crystal & case & functional & unsigned imaginary frequency ν$_{i}$ [cm⁻¹] & total Hirshfeld charge of the reactant 1 fragment [e] \\
\hline
saddle point for the gas-phase MoO$_{2}$Br$_{2}$ + HCOOH → MoO$_{2}$(HCOO)Br + HBr protonolysis reaction & singlet-state reaction & ωB97X-D3(BJ) & 93 & 0.07 \\